First-principles data

Cu in place of one Si atom in the top plane of the Si-terminated tetragonal MoSi2(112) surface
functional: rev-vdW-DF2
remark: this method missed its lab check on pure metals; metastable, as the impurity lies lower away from the site
reaction energy ΔE for host + Cu(s) → Cu-substituted host + Si(s): 0.73 eV
solute segregation energy (zero at the corresponding site 4.4 Å deep, negative where this site is more stable): -0.96 eV